Simulation summary

BeCo35O36 [Pm] was studied in r²SCAN+U, where its net spin moment equals 0.00 μB/atom.
Ti20Si5B32 [P-62m] was studied in DFT-r2SCAN, where its net spin moment equals 0.00 μB/atom.
Within DFT-r2SCAN, Li3Zn4NbS8 [P2] is found to have a net spin moment of 0.00 μB/atom.
Th3GeSi4 [Fdd2] was studied in DFT-HSE06, where its net spin moment equals 0.00 μB/atom.
Na2PdTiO4 [I4/mmm] was studied in r²SCAN+U (remark: the magnetic order is undecided), where its net spin moment equals 0.03 μB/atom.
CrOs2Ir4 [P63/mmc] was studied in DFT-r2SCAN, where its net spin moment equals 0.00 μB/atom.
Within DFT-r2SCAN, ScZr2Ga [P4/mmm] (remark: the magnetic order is undecided) is found to have a net spin moment of 0.00 μB/atom.
Mg3Ga3N5 [P2/m] was studied in DFT-HSE06, where its net spin moment equals 0.00 μB/atom.
Sr3PtSe2 [Cmcm] was studied in r²SCAN+rVV10, where its net spin moment equals 0.00 μB/atom.
Within r²SCAN+rVV10, Rb5AgP2 [P63/mmc] is found to have a net spin moment of 0.00 μB/atom.
La2UO6 [Immm] was studied in DFT-r2SCAN, where its net spin moment equals 0.00 μB/atom.
Mg2Ta2W3N8 [Cmcm] was studied in DFT-r2SCAN, where its net spin moment equals 0.00 μB/atom.
Sc9Ti11Si12 [P-62m] was studied in DFT-r2SCAN, where its net spin moment equals 0.22 μB/atom.
SbSeBr [R3m] was studied in r²SCAN+rVV10, where its net spin moment equals 0.00 μB/atom.
Within r²SCAN+rVV10, SbB3N3Br3 [Pmn21] is found to have a net spin moment of 0.00 μB/atom.
Zr34Mo2O37 [Amm2] was studied in DFT-r2SCAN (remark: the magnetic order is undecided), where its net spin moment equals 0.01 μB/atom.
Na6CrO4(O2)2 [P21/c] was studied in DFT-r2SCAN, where its net spin moment equals 0.00 μB/atom.
LiCu3TiTe4 [P-43m] was studied in DFT-r2SCAN, where its net spin moment equals 0.00 μB/atom.
K3Al5Te8 [C2] was studied in r²SCAN+rVV10, where its net spin moment equals 0.00 μB/atom.
Within DFT-r2SCAN, Ti3Fe2Hg2 [I4/mmm] (remark: the magnetic order is undecided) is found to have a net spin moment of 0.00 μB/atom.
Ca4Al6O12(O2) [Fmm2] was studied in DFT-HSE06, where its net spin moment equals 0.00 μB/atom.
Within DFT-r2SCAN, Ba3Cu3AuSi2 [P-62m] is found to have a net spin moment of 0.00 μB/atom.
CdPtO2(OH)2 [P21/c] was studied in r²SCAN+rVV10, where its net spin moment equals 0.00 μB/atom.
Dy12Si12O41 [C2/m] was studied in DFT-r2SCAN (remark: 4f moments left out), where its net spin moment equals 0.00 μB/atom.